Computed values

## Nb4Al (Fmmm), +0.75% uniaxial strain along [001]
SCAN+rVV10 results
density of electronic states g(E) within roughly 0.2 eV on either side of the Fermi level: 0.920 states/eV per atom

## Hf4AuCdC2 (P-6m2), on the lattice of Hf4AuZnC2
TPSS results
density of electronic states g(E) within roughly 0.2 eV on either side of the Fermi level: 0.518 states/eV per atom

## NPbScTi (P-3m1)
HSE results
density of electronic states g(E) within roughly 0.2 eV on either side of the Fermi level: 0.368 states/eV per atom
Hill shear modulus: 79.11 GPa
modulus of elasticity (Hill average): 195.8 GPa
C11: 255.9 GPa
C12: 84.44 GPa
C13: 51.78 GPa

## Fe5Ge (P4/mmm)
r2SCAN+SOC results
density of electronic states g(E) within roughly 0.2 eV on either side of the Fermi level: 0.535 states/eV per atom
maximum site-projected spin moment: 2.836 Bohr magnetons
magnitude of the largest atomic orbital magnetic moment: 0.047 Bohr magnetons